Computed values

According to B2GP-PLYP-D3(BJ)//ωB97X-D3(BJ), the gas-phase DEA channel SbH2(NCO) + e⁻ → SbH2⁻ + NCO (remark: not checked against measurements) has a 0 K thermochemical limit for the reaction of 2.04 eV.
At the r²SCAN+rVV10 with PBEsol's Born charges and ε∞ level, a rutile TiO2/SiO2 (100) superlattice (7 and 1 cation planes in turn, stress-free, space group P2/m, the ideal rutile cell's axes, single domain at 0 K and fixed strain) (remark: this method missed its lab check; undoped rutile TiO2 comes out much too soft) shows an avg. static dielectric constant κ of 122, a static dielectric constant perpendicular to the layers of 78.2, a static dielectric constant along a of 78.3, a static dielectric constant along b of 88.5 and a static permittivity parallel to the c axis of 199.
According to ωB97M-V//ωB97X-D3(BJ), the gas-phase dissociative electron attachment e⁻ + RuHCl3 → RuCl3 + H⁻ (remark: not checked against measurements; a ground state's spin is unsure) has a 0 K thermochemical limit for the reaction of 1.57 eV.
According to transition-state theory on PBE0-D3(BJ), the gas-phase reaction SiMe(OMe)3 + H2O → SiMe(OH)(OMe)2 + MeOH (remark: not checked against measurements; the barrier from the reactants' complex may be much higher) has a common logarithm of the pseudo-unimolecular rate constant in s⁻¹ at 200 °C with the co-reactant at 100 Pa of -9.0, a common logarithm of the pseudo-unimolecular rate constant in s⁻¹ at 300 °C with the co-reactant at 100 Pa of -7.1 and a common logarithm of the pseudo-unimolecular rate constant in s⁻¹ at 400 °C with the co-reactant at 100 Pa of -5.8.